DFT results

We ran r2SCAN+U on MnWCl5 [C2221] and found that its magnetic moment is 0.0 Bohr magnetons per atom.

We ran r2SCAN on trigonal In₂SnS₄ [P3m1, No. 156] and found that its density is 4.39 g/cm3, its decomposition energy ΔEd (compound minus competing phases) is 74 meV per atom, its cohesive energy per atom is 3.45 eV per atom and its D(EF) is 0.03 per eV per atom. In experiments on In11Sn5.5S22 (alloy), the density is 4.99 g/cm³ (single crystal, monoclinic, a = 1563.6 pm cell, X-ray).